Sc3Cu2Al (space group P4/mmm) was studied in PET-OMat-S (machine-learned potential) (remark: without LO-TO splitting), where its highest zone-center phonon frequency equals 277 cm-1.
A neutral Vac_Ca center in Ca2HgI4 (space group R-3m) (28-atom cell, chemical potentials of the pure elements) was studied in r2SCAN+rVV10, where its formation energy equals 5.56 eV.
BaMn2Al9 (space group P6/mmm) was studied in DFT (r2SCAN) (remark: doubtful), where its formation energy equals -0.23 eV/atom.
A sheet of Nb2Mo3S7Se3 (space group Cm) (1 ML) was studied in r2SCAN+rVV10 (remark: doubtful: it includes the strain energy of another functional's geometry), where its formation energy equals -0.99 eV/atom.